Simulation summary

Sr2InSbO6 in C2/m; DFT (r2SCAN); energy above hull: 0.0 meV/atom; cohesive energy: 4.98 eV/atom; density: 6.30 g/cm³; formation energy with spin-orbit coupling: -2.414 eV/atom; vs lab value: Sr2InSbO6 (cubic, Fm-3m): density = 6.34 g/cm³